DFT results

PBEsol gives anatase TiO2 with 1 C for Ti in 16 formula units (stress-free, space group P1, the ideal anatase cell's axes a ≤ b) (remark: the same calculation in PBEsol on the r2SCAN+rVV10 structure missed its lab check) an ε_∞,aa of 6.49, an ion-clamped dielectric constant along b of 6.17 and an optical permittivity ε_∞ along c of 5.88.
r2SCAN predicts that a vacancy–H defect pair (V_{Al}–H_{i}) in AlAs (defect charge of -2) (remark: such values missed their lab check, which had only other elements; one k-point can split like atoms by about 0.3 eV) has an Al 2p ΔBE (initial state, defective minus perfect crystal, 3-atom average at 3.6 Å from the defect center) of -0.48 eV, an Al 2p ΔBE (initial state, defective minus perfect crystal, 6-atom average at 4.0 Å from the defect center) of -0.78 eV and an Al 2p ΔBE (initial state, defective minus perfect crystal, 3-atom average at 4.4 Å from the defect center) of -0.79 eV.
PBE0-D3(BJ)//ωB97X-D3(BJ) gives the gas-phase ligand exchange Cu(dmap)2 + SiH(CH3)3 → CuH(dmap) + Si(CH3)3(OCH(CH2N(CH3)2)(CH3)) (dmap: 1-dimethylamino-2-propoxide) (remark: not checked against measurements) a molar reaction enthalpy Δ_rH at T = 298 K of 39.7 kJ/mol.
r²SCAN-D4//ωB97X-D3(BJ) predicts that gaseous NbCl5(NCMe) (name: (acetonitrile)pentachloroniobium) (remark: not checked against measurements; the ion may have a lower form) has an adiabatic electron affinity (anion is a weakly bound complex of fragments) of 2.64 eV.
ωB97X-D3(BJ) gives the transition state for the gas-phase protolysis reaction SiF3CH3 + HF → SiF4 + CH4 (singlet pathway) a forming H–C bond length of 1.33 Å and a Mayer bond order between the bond-forming H and C atoms of 0.43.
r2SCAN predicts that interstitial H near the orthorhombic HfO2(100)/amorphous SiO2 interface (site in a-SiO2 at 0.9 Å from interface no. 1, bound to 1 O in the +1 state and to 1 Si in the -1 state) (remark: one site in one model; shallow levels aren't counted) has a stable charge state with the Fermi level at the VBM of orthorhombic HfO2 of 1 e and a favored charge state at E_F = E_C of orthorhombic HfO2 of -1 e.
PW6B95-D3(BJ)//ωB97X-D3(BJ) gives the vapor-phase conversion of RuH2(PF3)4 and CH3 into RuH(PF3)4 and CH4 by an abstraction mechanism (remark: the same calculation in ωB97M-V missed its lab check on transition metals' reaction enthalpies) a molar reaction enthalpy Δ_rH at T = 298 K of -128.0 kJ/mol.
HSE06 ΔSCF predicts that a Si atom (bonded to 4 C at 1.91 to 2.01 Å; 2.8 Å from the defect's centre; 1.1 Å into the 4H-SiC from the interface at the C face (000-1) of 4H-SiC) at an O vacancy (charge 0; 0.7 Å into the amorphous SiO2 from the interface at the C face (000-1) of 4H-SiC) in a stack of SiO2 on 4H-SiC(0001) and (000-1) (remark: atoms' shifts narrowly missed their lab check; one small model of the interface; the frozen core made Si's shifts 12% too large in test molecules) has a Si 2p chemical shift relative to the same atom in the absence of the defect of 0.39 eV.